trigonal TiGe2O6 (space group No. 162) was studied in WC, where its computed band-gap energy equals 2.15 eV.

Within PET-OMat-S (machine-learned potential), TiWSi (space group Pnma) (remark: without LO-TO splitting) is found to have a highest-frequency Γ mode without LO–TO splitting of 444 cm^-1.

tetragonal Rb4GaI5 (space group No. 79) was studied in DFT (r2SCAN) (remark: without LO-TO splitting), where its highest-frequency Γ mode without LO–TO splitting equals 98 cm^-1.

Within hybrid DFT (HSE06), tetragonal Ba2Fe2OSe2F2 (space group No. 139) is found to have a highest spin moment of any atom of 3.540 μ_B.

Within r²SCAN+SOC, monoclinic Al4InNPAs3 (space group No. 8) (on the lattice of Al4GaNPAs3) is found to have a computed minimum direct band gap of 1.292 eV.

Within MS-PBEl, cubic NbPtGa (space group No. 216) is found to have an enthalpy of formation of -0.71 eV/atom.

Within r²SCAN-L, tetragonal Ag2InBSe4 (space group No. 82) (remark: doubtful: it includes the strain energy of another functional's geometry) is found to have an enthalpy of formation of -0.29 eV/atom.

Within hybrid DFT (HSE06), D022 MoNi3 is found to have a compression modulus of 258 GPa.